Simulation summary

Compound, System, Method, Remark, Result
bare Cu(111), "reaction HfCl4 → HfCl3* + Cl* at a full inhibitor layer of 1,2-ethanedithiol (bound by ethanedithiol → C2H5S2* + ½ H2; 6.1 per nm²), less one molecule per cell,, 1.48 nm² cell", r2SCAN+rVV10, "not checked against measurements; a surface atom is drawn up, over an unknown barrier; an unconfirmed saddle; the reference layer relaxed to a lower form", "transition-state energy (relative to the separated reactants) 0.73 eV; activation barrier (from the adsorbed state) 1.98 eV; shift of the transition-state energy by the inhibitor (inhibited less uninhibited surface, each at its best site) 1.84 eV"
clean TiN(100) surface, "reaction Ru(tmm)(CO)3 → Ru(tmm)(CO)2* + CO* (Ru(tmm)(CO)3 = tricarbonyl(trimethylenemethane)ruthenium) at a full inhibitor layer of butylsilane (bound by SiH3(nBu) → SiC4H11* + ½ H2; 5.6 per nm²), cell footprint 1.78 nm²", r2SCAN+rVV10, "not checked against measurements; from a constrained structure, not a true saddle", "transition-state energy (relative to the separated reactants) 5.24 eV; shift of the transition-state energy by the inhibitor (inhibited less uninhibited surface, each at its best site) 6.01 eV"
bare Ru(0001), "reaction [C8H20NSi]* + Hf(NMe2)4 → NMe2* + [C8H20NSi]Hf(NMe2)3* (Hf(NMe2)4 = tetrakis(dimethylamido)hafnium) at a full inhibitor layer of butyl(dimethylamino)dimethylsilane (bound by SiMe2(nBu)(NMe2) → SiC8H20N* + ½ H2; 1.9 per nm²), less one molecule per cell,, 1.57 nm² cell", rev-vdW-DF2//r2SCAN+rVV10, "not checked against measurements; from a constrained structure, not a true saddle", transition-state energy (relative to the separated reactants) 0.70 eV; activation barrier (from the adsorbed state) 2.46 eV
bare Mo(110) slab, "reaction Si(OH)(OtBu)3 → Si(OtBu)3* + OH* (Si(OH)(OtBu)3 = tris(tert-butoxy)(hydroxy)silane) at a full inhibitor layer of (dimethylamino)trimethylsilane (bound by SiMe3(NMe2) → SiC5H14N* + ½ H2; 2.0 per nm²), cell footprint 1.54 nm²", rev-vdW-DF2//r2SCAN+rVV10, "not checked against measurements; from a constrained structure, not a true saddle; the inhibitors move aside, over an unknown barrier", "transition-state energy (relative to the separated reactants) 1.14 eV; activation barrier (from the adsorbed state) 1.79 eV; shift of the transition-state energy by the inhibitor (inhibited less uninhibited surface, each at its best site) 2.72 eV"